DFT results

RbKSrCr2O8 (space group No. 160), under biaxial strain of +3% in the (0001) plane; r2SCAN+rVV10 (remark: doubtful); reciprocal of the direction-averaged inverse hole effective mass: 3.079 m_0
MgHf3N4 (space group Pm-3m); RPA@r2SCAN; enthalpy of formation: -1.7 eV per atom
WAlGe (space group No. 107); r²SCAN; N(E) within ~0.2 eV of EF: 0.431 states/eV per atom; Fermi velocity averaged over the Fermi surface: 4.084 10⁵ m/s
La3CoInS7 (space group No. 173), non-spin-polarized; HSE06 (remark: doubtful: the gap is so narrow that the bands may be crossed or inverted); computed band gap: 0.1 eV
CsCuBr3 (space group No. 139), uniaxially strained by +1.6% along [001]; r²SCAN; strain-induced change in total energy: 0.527 meV per atom; longitudinal stress in uniaxial tension (+) or compression (−): 0.372 GPa
Ba2Ni3PtP8 (space group No. 115); SevenNet-l3i5 (machine-learned potential) (remark: without LO-TO splitting); maximum zone-center phonon frequency (no LO-TO splitting): 423 1/cm
Ni8Zn5HgGe2 (space group No. 65), under biaxial strain of +0.8% in the (001) plane; SevenNet-0 (machine-learned potential); atomic volume: 13 Å^3/atom
Pb4Sn3S6Se (space group No. 8), uniaxially strained by -1% along [010]; PET-OMAD-S (machine-learned potential); atomic volume: 25 Å^3/atom
beta-Mg2V2O7, under uniaxial strain of +1% in the [010] direction, other dimensions fixed; r2SCAN+rVV10; strain-induced change in total energy: 0.522 meV per atom; longitudinal stress in uniaxial tension (+) or compression (−): 1.411 GPa
In3Ga4AlP8 (space group No. 6); GW (G₀W₀@r2SCAN); computed direct band gap: 1.850 eV; median ħω of optical transitions: 5.328 eV
Ni5Au (space group No. 123); r²SCAN; enthalpy of formation: 0.1 eV per atom
Cd2Zn3Se3Te2 (space group No. 8), at the lattice parameters of Mg2Zn3Se3Te2; r²SCAN; average electron effective mass: 0.11 m_0